DFT results

HSE06 run on α-quartz SiO2 (P3221), P on Si's site next to a vacancy of O, net spin 1 μB at charge 0 and 0 μB at charge -1, in a metastable form at charge -1 finished: mass-weighted displacement ΔQ between the charge states (0/-1) = 2.93 amu^½ Å, largest displacement of an atom between the charge states (0/-1) = 0.35 Å
HSE06 run on diamond cubic Si (No. 227), scandium interstitial, μ_tot(q = +2) = 1 μB, μ_tot(q = +1) = 2 μB (remark: the spin is unsure) finished: mass-weighted displacement ΔQ between the charge states (+2/+1) = 0.86 amu^½ Å, largest displacement of an atom between the charge states (+2/+1) = 0.06 Å
HISS run on monoclinic HfO2 (No. 14), substitutional iron impurity at the hafnium site, μ_tot(q = 0) = 4 μB, μ_tot(q = -1) = 5 μB (remark: the spin is unsure) finished: mass-weighted displacement ΔQ between the charge states (0/-1) = 2.52 amu^½ Å, largest displacement of an atom between the charge states (0/-1) = 0.20 Å
HISS run on beta-Si3N4, rhodium interstitial, μ_tot(q = 0) = 1 μB, μ_tot(q = -1) = 0 μB finished: mass-weighted displacement ΔQ between the charge states (0/-1) = 5.01 amu^½ Å, largest displacement of an atom between the charge states (0/-1) = 0.46 Å
HSE06 run on InGaZnO4 (No. 10), substitutional silver impurity at the gallium site, cation-ordered cell, M = 0 μB at charge 0, M = 1 μB at charge -1 finished: mass-weighted displacement ΔQ between the charge states (0/-1) = 1.79 amu^½ Å, largest displacement of an atom between the charge states (0/-1) = 0.15 Å
r2SCAN run on α-Al2O3 (No. 167), substitutional phosphorus impurity at the oxygen site, overall spin moment 0 μB when the defect charge is +3, 1 μB when it is +2, metastable arrangement when it is +3 (remark: it has rearranged away from the named sites; one charge is never the lowest (negative U)) finished: mass-weighted displacement ΔQ between the charge states (+3/+2) = 3.50 amu^½ Å, largest displacement of an atom between the charge states (+3/+2) = 0.46 Å
DD-r²SCAN run on hexagonal GaN, gallium self-interstitial, μ_tot(q = +2) = 1 μB, μ_tot(q = +1) = 0 μB finished: mass-weighted displacement ΔQ between the charge states (+2/+1) = 6.47 amu^½ Å, largest displacement of an atom between the charge states (+2/+1) = 0.69 Å
HSE06 run on 4H-SiC, hydrogen interstitial adjacent to a substitutional beryllium impurity at the silicon site, Si k-site, spin moment 1 μB at q = 0, 0 μB at q = -1, not the ground-state structure at q = -1 but a metastable one finished: mass-weighted displacement ΔQ between the charge states (0/-1) = 0.79 amu^½ Å, largest displacement of an atom between the charge states (0/-1) = 0.15 Å